Calculated properties

* NSc₂Sn₂Ti₂ (I4/mmm): MACE-MPA-0 (machine-learned potential) frequency of the lowest Γ-point optical mode (negative values denote imaginary frequencies) 81.82 cm⁻¹
* Fe₂NbTe₃ (P2₁/m): rVV10 frequency of the lowest Γ-point optical mode (negative values denote imaginary frequencies) 53.60 cm⁻¹